DFT results

hybrid DFT (HSE06) gives a Zn-on-B substitution in boron nitride (BN) (space group F-43m) (charge +1, spin 1, about C3v symmetry, nucleus: N with 4 B at 1.55 to 1.57 Å, 2.38 Å from the atom with the most spin, mean of 3 alike) a PAW-sphere p spin population of the atom of 0.032 electrons.
hybrid DFT (HSE06) gives Ti$_{\mathrm{Hf}}$–O$_{\mathrm{i}}$ in baddeleyite-type hafnium oxide (charge +1, spin 1/2, about C1 symmetry, nucleus: O with 3 Hf at 2.06 to 2.12 Å and 1 O at 2.22 Å, 2.22 Å from the atom with the most spin) a PAW-sphere p spin population of the atom of 0.139 electrons.
hybrid DFT (HSE06) gives an Ag$_{\mathrm{Zr}}$ center in monoclinic zirconia (space group P2$_{1}$/c, no. 14) (charge +2, spin 1/2, about C1 symmetry, nucleus: O with 3 Zr at 2.17 to 2.24 Å, with the most spin) (remark: a lower, rearranged state exists) a PAW-sphere p spin population of the atom of 0.658 electrons.
hybrid DFT (HSE06) gives a Fe$_{\mathrm{Al}}$ center in wurtzite aluminum nitride (charge -1, spin 2, about Cs symmetry, nucleus: N with 3 Al at 1.84 to 1.85 Å and 1 Fe at 2.04 Å, 2.04 Å from the atom with the most spin, mean of 2 alike) a PAW-sphere p spin population of the atom of 0.028 electrons.
hybrid DFT (HSE06) gives Mg$_{\mathrm{Al}}$–Cu$_{\mathrm{i}}$ in α-alumina (space group R$\bar{3}$c, no. 167) (charge -1, spin 1/2, about C3 symmetry, nucleus: O with 4 Al at 1.92 to 2.05 Å and 1 Cu at 2.18 Å, 3.9 Å from the atom with the most spin, mean of 3 alike) (remark: this charge is never the stable one) a PAW-sphere p spin population of the atom of 0.001 electrons.
hybrid DFT (HSE06) gives Ti$_{\mathrm{Mg}}$–V$_{\mathrm{Mg}}$ in MgO (magnesium oxide) (space group Fm$\bar{3}$m, no. 225) (charge +2, spin 1, about C2v symmetry, nucleus: O with 6 Mg at 2.08 to 2.14 Å, 2.94 Å from the atom with the most spin, mean of 2 alike) (remark: HSE06, which gave the structure, may spread the hole too far) a PAW-sphere p spin population of the atom of 0.026 electrons.
hybrid DFT (HSE06) gives Ga$_{\mathrm{Si}}$–K$_{\mathrm{i}}$ in alpha-quartz silica (charge +1, spin 1/2, about C1 symmetry, nucleus: O with 2 Si at 1.60 to 1.63 Å, 2.52 Å from the atom with the most spin) (remark: HSE06, which gave the structure, may spread the hole too far) a PAW-sphere p spin population of the atom of 0.059 electrons.